Computed values

- trigonal CsV₂Br₆ (P-31m): HSE06 hybrid DFT computed smallest direct gap 1.18 eV
- C-type lanthana: an optimally tuned hybrid with spin-orbit coupling computed energy gap 5.59 eV [expt.: La2O3 (C-form, Ia-3): optical gap = 5.6 eV (film, onset of strong absorption, UV absorption edge)]
- DyCu3S3 (R-3): HSE06 hybrid DFT (remark: 4f levels left out) computed smallest direct gap 2.50 eV, computed fundamental gap including spin–orbit effects 2.18 eV [expt.: DyCu3S3 (trigonal, P-3): band gap = 1.6 eV (conductivity)]
- orthorhombic Pr₃Pd₄Ge₄ (Immm): r2SCAN meta-GGA (remark: 4f moments left out) magnetization M 0.00 μB per atom
- pyrochlore calcium pyroantimonate: r2SCAN+rVV10 elastic shear modulus 106 GPa, elastic modulus (E) 262 GPa
- Ru5Rh (Cm): DFT (PBEsol) magnetization M 0.00 μB per atom
- (111)-oriented monoclinic ordered In₁.₇₅Al₀.₂₅Si₂O₇ surface (C2): r2SCAN meta-GGA surface formation energy 1.01 J/m^2
- alpha-zirconium oxyphosphate (C2/m): r2SCAN meta-GGA computed energy gap 4.88 eV
- (301)-oriented beta-tantalum metal surface (P4₂/mnm): r2SCAN meta-GGA surface formation energy 2.85 J/m^2 [expt.: Ta (bcc, Im-3m): mean surface energy = 2.8 J/m²]
- tetragonal zirconium germanate (I4₁/a): G₀W₀@r2SCAN computed fundamental band gap from G₀W₀ 6.34 eV
- cubic ruthenium diselenide (Pa-3): a search for surface states (r2SCAN) computed surface Eg with a semi-local functional 0.30 eV
- (021)-oriented orthorhombic Y₂Cu₃Ga₅ surface (Ibam): r2SCAN meta-GGA E_vac − EF 4.18 eV
- cubic KNa₂Sb (Fm-3m): r2SCAN+rVV10 K0 22 GPa
- tetragonal La₂MoO₆ (I4₁/acd): r2SCAN+U density 5.78 g/cm³, formation energy with respect to competing phases -53 meV atom⁻¹
- cubic ordered Mg₀.₇₅Zn₀.₂₅Te (P-43m), hydrogen at an interstitial site (Hᵢ): r2SCAN+rVV10 binding energy for single-H insertion -1.84 eV, relaxation volume of one H interstitial 1.5 Å^3, total magnetic moment of the cell with one extra H atom relative to the pristine cell 1 μB
- rhombohedral ScIn₃S₆ (R3): DD-r2SCANH with spin-orbit coupling computed energy gap 2.67 eV